Calculated properties

MgPt₆Ti (P4/mmm, tetragonal), neutral Ti vacancy, 32-atom supercell, referenced to the pure elements; r2SCAN; formation energy: 4.73 eV
ordered Ta₀.₄₃₇₅Nb₀.₅₆₂₅ (Pm3̄m, cubic), neutral Ta vacancy (site 3 of 3), 32-atom host supercell, Nb-rich regime; r2SCAN; formation energy: 2.41 eV
spinel MnS₄Sc₂, neutral S vacancy, 28-atom supercell, referenced to the pure elements; r²SCAN+rVV10 (remark: not the ground state); formation energy: 5.19 eV
Ag₃Ba₄Cu (Pmm2, orthorhombic), neutral Ba vacancy (next to 5 Ag and 2 Cu), 32-atom supercell, referenced to the pure elements; PBEsol; formation energy: 1.78 eV
TiTaW14 (Cmmm), neutral W vacancy (site 3 of 6), 32-atom cell, from the pure elements; SevenNet-l3i5 (machine-learned potential); formation energy: 3.25 eV
Al₅As₃Ga₂P₄ (P1, triclinic), neutral Al vacancy (site 5 of 5), 28-atom supercell, referenced to the pure elements; r2SCAN (remark: doubtful); formation energy: 5.31 eV
F₅K₂NaOTi (I4mm, tetragonal), neutral Na-on-K antisite, 30-atom supercell, referenced to the pure elements; LDA (remark: doubtful: it includes the strain energy of another functional's geometry); formation energy: 0.87 eV
O₈SiTi₃ (P2/m, monoclinic), neutral O vacancy (site 2 of 4), 48-atom supercell, referenced to the pure elements; HSE06 (remark: doubtful: it includes the strain energy of another functional's geometry); formation energy: 5.06 eV